{"compound": "MoRh₂Al", "space_group": "P4/mmm", "method": "DFT-LDA", "remark": "doubtful: the average over energy may be far from the value at the Fermi level itself, and can even change the other way", "D(E) averaged from about 0.2 eV below to about 0.2 eV above E_F [states/eV per atom]": 0.400, "mean carrier speed at the Fermi energy [10⁵ m/s]": 5.044}
{"compound": "Nb2MoCo", "space_group": "P4/mmm", "method": "TASK", "D(E) averaged from about 0.2 eV below to about 0.2 eV above E_F [states/eV per atom]": 0.591, "mean carrier speed at the Fermi energy [10⁵ m/s]": 4.105, "spin polarization P close to the Fermi level [%]": 39.17, "maximum local spin moment [μ_B]": 1.760}